Calculated properties

Compound & Symmetry & Functional & Mean atomic volume [Å³/atom] \\
\hline
TiMoCo2Si2 & P21/m & PET-OMat-S (machine-learned potential) & 12.8 \\